Simulation summary

* wolframite-type NbInO4: r2SCAN+rVV10 density ρ 6.27 g/cm³, energy above the convex hull of competing phases -58 meV/atom, cohesive energy (E_coh) 6.03 eV per atom
* Mg (Fd-3m, cubic): PBEsol density ρ 1.73 g/cm³, energy above the convex hull of competing phases 76 meV/atom, density of states at the Fermi energy 0.40 per eV per atom; vs experimental value: Mg (phase not stated): density = 1.74 g/cm³ (hexagonal)
* Tl4Au2Ca5 (Pbam, orthorhombic): r2SCAN density ρ 7.97 g/cm³, energy above the convex hull of competing phases 7 meV/atom, cohesive energy (E_coh) 2.93 eV per atom, density of states at the Fermi energy 0.53 per eV per atom
* LaZr2N3 (P63/mmc): r2SCAN density ρ 7.34 g/cm³, energy above the convex hull of competing phases 18 meV/atom, cohesive energy (E_coh) 6.76 eV per atom, density of states at the Fermi energy 0.27 per eV per atom
* Na6CaS4O16 (P-1, triclinic): r2SCAN+rVV10 density ρ 2.80 g/cm³, energy above the convex hull of competing phases 28 meV/atom, cohesive energy (E_coh) 4.54 eV per atom
* Pd2CsAs2 (Pnma, orthorhombic): r2SCAN density ρ 5.70 g/cm³, energy above the convex hull of competing phases 98 meV/atom, cohesive energy (E_coh) 3.39 eV per atom, density of states at the Fermi energy 0.20 per eV per atom
* cubic SnBaO3 (Pm-3m, cubic): r2SCAN+rVV10 density ρ 7.23 g/cm³, energy above the convex hull of competing phases -41 meV/atom, cohesive energy (E_coh) 5.41 eV per atom; vs experimental value: density = 7.24 g/cm³
* Co2MgCa2Si2 (I4/mmm, tetragonal): r2SCAN+rVV10 density ρ 3.50 g/cm³, energy above the convex hull of competing phases 9 meV/atom, cohesive energy (E_coh) 4.12 eV per atom, density of states at the Fermi energy 0.48 per eV per atom
* Tl3CsF4 (Pm, monoclinic): r2SCAN+rVV10 density ρ 7.63 g/cm³, energy above the convex hull of competing phases 37 meV/atom, cohesive energy (E_coh) 3.53 eV per atom
* Ba15AgCu8W8O48 (Pmm2): r2SCAN+U density ρ 7.54 g/cm³
* Ta3B2C2 (R-3m, rhombohedral): r2SCAN density ρ 13.63 g/cm³, cohesive energy (E_coh) 8.04 eV per atom, density of states at the Fermi energy 0.335 per eV per atom
* TaAsO4 (P21/c, monoclinic): r2SCAN density ρ 6.55 g/cm³, energy above the convex hull of competing phases -5 meV/atom, cohesive energy (E_coh) 6.00 eV per atom